DFT results

| compound | space group | case | theory | remark | result |
|---|---|---|---|---|---|
| TiPdNiAu | I-4m2 | - | EAM (force field) | without LO-TO splitting | ω_max(Γ) 242 1/cm |
| SrLaPSe | R3m | neutral lanthanum antisite on the strontium site (La_{Sr}), 28-atom cell | MS0 | - | calculated largest energy gap near the Fermi level 1.309 eV; calculated ε(lowest unoccupied) − ε(highest occupied) 0.000 eV |
| K2PdS2 | Pbam | (100) face, 13.6 Å film | EV93 | - | ionization potential (IP) 3.2 eV |
| Mg2Sc2RhAg3 | I4/mmm | - | PBEsol | - | density of states within about 0.4 eV of the Fermi energy 0.594 states/eV per atom; E_mix (ref. Sc4RhAg3 and Mg4RhAg3, both P4/mmm) -17.70 meV per atom |
| Ba2Ti2O5 | P4/mmm | Hf substituting for Ti, 1 in 8 | PBEsol | - | density of states within about 0.4 eV of the Fermi energy 0.370 states/eV per atom |
| Zr2InN | P63/mmc | scandium at the zirconium position (Sc_{Zr}), 1 in 16 | r²SCAN | - | substitutional energy -0.4 eV |
| BaCaPt | P4/nmm | (101) face, 12.2 Å film | PBEsol | - | workfunction 3.1 eV |
| Ti3Mo3PtAl | R3 | gallium at the aluminum position (Ga_{Al}), 1 in 4 | PET-OMAD-S (machine-learned potential) | - | substitutional energy -0.1 eV |
| GaAl4P2As3 | I-4m2 | (100) face, 7.9 Å film | HSE06 | - | calculated bandgap 1.8 eV |
| Ag4PdSn | C2 | - | PET-MAD-S 1.6 (machine-learned potential) | - | atomic volume 18 Å3/atom |
| Co2ZnSi | - | (110) slab, about 11 Å thick (on the ordered crystal's own axes), with Ni for the outermost Co | HSEsol | - | calculated bandgap 0.0 eV |
| perovskite YTiO3 | - | tungsten at the titanium position (W_{Ti}), 1 in 8 | r²SCAN | - | a 5.746 Å; b-axis length 7.608 Å; unit-cell parameter c 5.304 Å; mean distance between the dopant and its 6 nearest neighbours 2.080 Å; ΔV_atom/V_atom 0.794 % |